DFT results

Task: estimate the hybrid DFT (HSE06) result for the (001) surface of Sr3BiP (Pnma) (ending in 2 Sr over Sr, from the bulk band edges).
Answer: ionization energy 3.18 eV